Computed values

[r2SCAN+rVV10] monoclinic (P21/c) ZrO2 with Mg on 3.12% of the cation sites and compensating vacancies on 1.56% of the O sites, clamped to the polar phase's (001) plane at +2% biaxial strain, in its own lowest orientation, one quasi-random Zr31MgO63 cell: effective coordination number of magnesium = 5.7, mean bond distance of Mg to its bonded neighbours = 2.114 angstrom, effective coordination number of zirconium = 6.6, mean bond distance of Zr to its bonded neighbours = 2.137 angstrom, effective coordination number of oxygen = 3.4, mean bond distance of O to its bonded neighbours = 2.138 angstrom